{"compound": "Ge(111) surface with each topmost Ge atom bonded to one H atom", "system": "etch step (*Ge)SiI3 + HF(g) → *GeH + SiI3F(g) (HF breaking the last Si-Ge back bond), 1.25 nm² cell", "method": "r2SCAN+rVV10", "change in the cell's outward dipole (at the transition state, from the surface before the step) [e Å]": -0.21, "Hirshfeld charge of the reacting Ge atom (at the transition state) [e]": 0.01, "Hirshfeld charge of the reacting Si atom (at the transition state) [e]": 0.21, "Hirshfeld charge of the reacting F atom (at the transition state) [e]": -0.13, "Hirshfeld charge of the reacting H atom (at the transition state) [e]": 0.03, "change in the cell's outward dipole (after the step, with any gaseous product gone, from the surface before the step) [e Å]": 0.15}
{"compound": "(2×1)-reconstructed Si(100) surface with each dimer atom capped by a single Cl", "system": "etch step Cl2(g) → Cl (on a further Si) + Cl (on a further Si and its neighbour Si), with the surface's Si-Si parted (the first reaction of Cl2 near the C-Si dimer bond of (*Si)2(*SiCl)CCl; C in place of the reacting Si atom), 1.18 nm² cell", "method": "r2SCAN+rVV10", "change in the cell's outward dipole (at the transition state, from the surface before the step) [e Å]": -0.06, "Hirshfeld charge of the reacting Si atom (at the transition state) [e]": 0.18, "change in the cell's outward dipole (with the products adsorbed, from the surface before the step) [e Å]": 0.03}